Simulation summary

Within HSE06 ΔSCF on r²SCAN+rVV10 geometries, a surface Zn atom (bonded to H and 3 O; 0.1 Å above the adsorbate-free surface's top heavy atom) beside reacted Si2H6 (split into H4Si2 (on O and Zn) and 2 × H (on Zn)) on ZnO(10-10) (wurtzite, clean surface) (surface concentration Γ = 0.75 nm⁻²) (remark: its lab check passed, but had no case like this; other products may be lower) is found to have a Zn 2p3/2 binding energy shift relative to the substrate peak of 0.85 eV.